monoclinic ZrO2 (space group P21/c), v_{Zr}, net charge -4 e
functional: r2SCAN
remark: such values missed their lab check, which had only other elements
Zr 3d initial-state CLS (binding-energy scale, perfect-crystal reference) of one atom at a distance of 3.2 Å from the defect centre: -1.02 eV
zirconium 3d initial-state core-level shift (CLS) in binding energy with respect to the pristine crystal, for the one atom with the lower value among 2 inequivalent types 3.3 Å from the center of the defect: -0.89 eV
initial-state Zr 3d core-level binding energy shift relative to the pristine crystal for an atom 3.3 Å from the defect center (higher value of 2 inequivalent site types at that distance): -0.77 eV
zirconium 3d initial-state core-level shift (CLS) in binding energy with respect to the pristine crystal, for the one atom with the lower value among 2 inequivalent types 3.4 Å from the center of the defect: -0.95 eV
zirconium 3d initial-state chemical shift in binding energy, referenced to the perfect lattice and averaged over the 2 atoms in the higher-valued of 2 distinct sets lying 3.4 Å from the centre of the defect: -0.76 eV
Zr 3d initial-state CLS (binding-energy scale, perfect-crystal reference) of one atom at a distance of 3.5 Å from the defect centre: -0.77 eV

ZrHfO4 (space group Pc), (H_{i} + v_{O}) complex, -3 charge state, polar o-phase, Hf and Zr ordered on alternate (001) planes, O site with O–Zr = 2.04–2.16 Å (×2) and O–Hf = 2.13 Å (×1)
functional: r2SCAN
remark: such values missed their lab check, which had only other elements
Zr 3d initial-state CLS (binding-energy scale, perfect-crystal reference) of one atom at a distance of 1.9 Å from the defect centre: -1.80 eV
Zr 3d initial-state CLS (binding-energy scale, perfect-crystal reference) of one atom at a distance of 2.1 Å from the defect centre: -1.89 eV
Zr 3d initial-state CLS (binding-energy scale, perfect-crystal reference) of one atom at a distance of 3.6 Å from the defect centre: -0.38 eV